Computed values

Sr₂ZnHfS₅ in Cmc2₁, No. 36, (100) surface plane, terminated by Sr₂ZnHfS₅ over Sr₂ZnHfS₅, from the bulk band edges by r2SCAN => E_vac − E_VBM 5.3 eV
hexagonal diamond Si in P6₃/mmc, No. 194, (101̄0) surface plane, terminated by Si over Si, from the bulk band edges by r2SCAN => E_vac − E_VBM 4.7 eV [observed: Si (Fd-3m): ionisation energy 5.1 eV (sum of gap and electron affinity)]
PrMoO₄Br in P1̄, No. 2, (010) surface plane, terminated by O over Br, from the bulk band edges by r2SCAN (remark: 4f levels left out) => E_vac − E_VBM 7.3 eV
Cu₂CdGeSe₂S₂ in C2, No. 5, (001) surface plane, terminated by half a layer of Cd over Se, from the bulk band edges by HSE06 => E_vac − E_VBM 5.4 eV
pyrite FeS₂, (111) surface plane, terminated by 3 S over S, from the bulk band edges by HSE06 => E_vac − E_VBM 7.4 eV
CaBiO₃ in R3, No. 146, (101̄7) surface plane, terminated by CaO over O, from the bulk band edges by HSE06 => E_vac − E_VBM 6.1 eV
Ca5Se4S in Immm, (001) surface, ending in half a plane of CaSe over CaSe, CaSe and CaSe, from the bulk band edges by r2SCAN+rVV10 => E_vac − E_VBM 5.0 eV
Sr₃Ti₂O₅F₄ in I4/mmm, No. 139, (001) surface plane, terminated by half a layer of F over Sr, from the bulk band edges by HSE06 => E_vac − E_VBM 8.0 eV
Ca₂O(SO₄) in C2/m, No. 12, (100) surface plane, terminated by O over 2 O, S, O, Ca and Ca, from the bulk band edges by HSE06 => E_vac − E_VBM 8.0 eV
Mg₄MnO₅ in C2/m, No. 12, (201) surface plane, terminated by half a layer of Mn over O, from the bulk band edges by r2SCAN+U => E_vac − E_VBM 3.6 eV
double perovskite LiLa₂IrO₆, (010) surface plane, terminated by O over O, from the bulk band edges by r2SCAN => E_vac − E_VBM 5.1 eV
TlF₃ in Pnma, No. 62, (010) surface plane, terminated by F over TlF, from the bulk band edges by HSE06 => E_vac − E_VBM 11.3 eV
ScFe₂Si₂ in Pbcm, No. 57, (011) surface plane, terminated by Sc over Si, from the bulk band edges by r2SCAN => E_vac − E_VBM 4.2 eV
NiS6F2 in C2/m, (111) surface, ending in F (out of SF) over Ni, F (out of SF) and S, from the bulk band edges by HSE06 => E_vac − E_VBM 6.6 eV
Ag2Cu(NO3)4 in P-1, (100) surface, ending in 2 O (out of NO3) over NO, half a plane of O and N, from the bulk band edges by r2SCAN => E_vac − E_VBM 7.0 eV
ZrNbO₄ in C2/m, No. 12, (010) surface plane, terminated by ZrNbO₄ over ZrNbO₄, from the bulk band edges by HSE06 => E_vac − E_VBM 4.5 eV
AuSbTe in C2/c, No. 15, (001) surface plane, terminated by Sb over Au, from the bulk band edges by r2SCAN+rVV10 => E_vac − E_VBM 5.0 eV
BaV₄O₉ in P2/c, No. 13, (100) surface plane, terminated by half a layer of Ba over O, from the bulk band edges by r2SCAN+U => E_vac − E_VBM 3.5 eV
ordered Ba₀.₅Ca₀.₅CrO₄ in P3̄m1, No. 164, (0001) surface plane, terminated by half a layer of Ba over O, from the bulk band edges by r2SCAN => E_vac − E_VBM 6.0 eV
CuPt₂S₄ in P2/m, No. 10, (010) surface plane, terminated by Pt over 2 S, from the bulk band edges by r2SCAN => E_vac − E_VBM 5.2 eV
PX-phase PbTiO₃, (001) surface plane, terminated by PbTiO₃ over PbTiO₃, from the bulk band edges by r2SCAN => E_vac − E_VBM 5.8 eV [observed: PbTiO3 (P4mm): ionisation energy 6.9 eV (valence band maximum relative to vacuum)]
PbNiF₆ in R3̄, No. 148, (101̄1) surface plane, terminated by half a layer of Ni over F, from the bulk band edges by HSE06 => E_vac − E_VBM 10.7 eV
Cu₃Mo₂O₉ in P1̄, No. 2, (010) surface plane, terminated by O over O and Mo, from the bulk band edges by HSE06 => E_vac − E_VBM 9.1 eV
BaSn₂O₃ in C2/c, No. 15, (111) surface plane, terminated by Sn over Ba, from the bulk band edges by HSE06 => E_vac − E_VBM 4.1 eV